[DFT-r2SCAN] GaAl6Sb4As3 in R3m, -1.5% biaxial strain in the (0001) plane: elastic strain energy = 5.358 meV per atom, mean in-plane stress σ∥ (positive = tensile) = -2.190 GPa
[HSE06+D3] AlGaS₃ in Cmc2₁, No. 36, (010) in-plane biaxial strain of -2.25%: average volume per atom = 19.1 Å³/atom